Calculated properties

barium nickel arsenide (BaNi4As3) in P4/mmm | r2SCAN | colour CIELAB (L*): 76 | colour CIELAB (a*): 1 | colour CIELAB (b*): 18 | colour CIELAB (C*): 18